Computed values

crystal & symmetry & system & functional & volume per atom [Å³/atom] \\
\hline
trigonal Rb$_5$CsTe$_3$ & P3m1, no. 156 & - & HSEsol & 51 \\
LiSc2O3 & Cmcm & - & r2SCAN & 10 \\
rhombohedral Re$_3$CN & R3m, no. 160 & - & r2SCAN & 11 \\
monoclinic In$_2$GdO$_4$ & Cm, no. 8 & - & r2SCAN & 15 \\
trigonal Ac$_2$O$_2$Se & P$\bar{3}$m1, no. 164 & - & r2SCAN+rVV10 & 23 \\
triclinic MoBiSbSe$_5$ & P1, no. 1 & - & r2SCAN+rVV10 & 27 \\
Bi2SbTe5 & R3m & - & r2SCAN+rVV10 & 34 \\
tetragonal CoFeTb$_2$C$_2$ & P4$_2$/mcm, no. 132 & - & r2SCAN & 16 \\
rhombohedral Ta$_2$AsTe$_2$ & R$\bar{3}$m, no. 166 & - & PBEsol & 24 \\
monoclinic PdBiLaS$_5$ & P2$_1$/c, no. 14 & - & r2SCAN+rVV10 & 24 \\
tetragonal Ag$_2$CuHf & P4/nmm, no. 129 & - & r2SCAN & 17 \\
CuMgGe3N5 & Cc & - & r2SCAN & 11 \\
monoclinic LaClO$_6$S & P2$_1$/c, no. 14 & NSP calculation & r2SCAN+rVV10 & 14 \\
tetragonal In$_4$YbBa$_5$F$_{24}$ & P4/m, no. 83 & - & r2SCAN & 15 \\
cubic GaFeIr$_2$ & Fm$\bar{3}$m, no. 225 & - & r2SCAN & 14 \\
monoclinic GeTcO$_4$ & C2/m, no. 12 & - & r2SCAN & 10 \\